Computed values

1. Ga4AlSbAs4 (space group Cm): GGA-PBE volume per atom 25.0 Å³ per atom
2. MnP-type nickel monosilicide, (100) slab, 10.2 Å film: RPBE (remark: doubtful: it includes the strain energy of another functional's geometry) surface energy γ 1.99 J m-2
3. ScNb (space group P-6m2): PBEsol+SOC calculated bandgap energy 0.00 eV
4. spinel ZnGa2O4 (space group Fd-3m), neutral Zn vacancy, 28-atom cell, from the pure elements: MACE-MPA-0 (machine-learned potential) defect formation enthalpy ΔHf 6.17 eV
5. CoNi2Si6 (space group Immm), neutral Ni vacancy defect (VNi), 36-atom cell, from the pure elements: r²SCAN (remark: doubtful: it includes the strain energy of another functional's geometry) defect formation enthalpy ΔHf 2.83 eV
6. ordered Ta0.8Nb0.2C (space group R-3m), neutral C vacancy defect (VC) (site 3 of 3), 40-atom cell, from the pure elements: r²SCAN (remark: doubtful: it includes the strain energy of another functional's geometry) defect formation enthalpy ΔHf 0.65 eV
7. HfO2 (space group P42/nmc), (100) surface, 3.6 Å film: PW91 calculated Eg (direct) 4.000 eV [experiment: bulk HfO2 (phase not stated): smallest direct gap = 5.9 eV]
8. ordered Si1.25Ge1.75N4 (space group P1), C replacing N (CN) (site 10 of 16), 1 in 16: r²SCAN calculated widest DOS gap near the Fermi level EF 1.822 eV, calculated E_gap (HOMO-LUMO) 1.520 eV